Calculated properties

According to r2SCAN, a neutral iron-on-germanium antisite defect in Fe5Ge [P-3m1] (calculated in a cell of 36 atoms) has a mean outward displacement of first-shell atoms from the defect site of -0.045 Å and a maximum change in position of a host atom of 0.050 Å.

At the PBEsol level, nickel replacing manganese in PtCo3Fe3Mn [P4mm] (1 out of 4) (remark: not the ground state) shows a substitutional energy of -0.2 eV.